Computed values

Q: What does HSE06 give for the (101) surface plane of B2 C2 Y1 (space group I4/mcm, no. 140) (6.4 Å film)?
A: The E_vac − E_F is 2.88 eV.

Task: estimate the BEEF-vdW result for the (110) surface plane of O1 Si1 Ti3 (space group Cmcm, no. 63) (11.9 Å film).
Answer: E_vac − E_F 3.84 eV